First-principles data

At the PBE level, LaSi$_2$TaO$_8$ (I$\bar{4}$) shows a hole effective mass m$_h$* harmonically averaged over directions of 1.270 mₑ.